Te substituting for Si at the (0001) single Shockley-type stacking fault, (3,1) in Zhdanov notation, in silicon carbide (SiC) in P6₃mc (4H polytype, Zhdanov numbers counted towards the Si face, charge 0, relative to its cubic site in the bulk) was studied in PBEsol on rescaled r²SCAN geometries (VASP) (remark: not checked against measurements; a lower structure may be missing), where its relative energy of the site in a cubic-stacked layer 0.9 Å from the fault centre towards the anion-terminated face equals -0.189 eV and its site energy at 1.6 Å from the fault center toward the cation face (hexagonal stacking) equals -0.105 eV.
Substitutional Zr solute on the Ge site at a coherent (111) twin boundary in germanium (Ge) in Fd3̄m (charge 0, relative to its site in the bulk) was studied in HSE06 on r²SCAN geometries (VASP) (remark: not checked against measurements; a lower structure may be missing), where its segregation energy in a hexagonally stacked layer 1.2 Å from the fault centre equals -0.095 eV and its segregation energy in a cubic-stacked layer 2.1 Å from the fault centre equals -0.462 eV.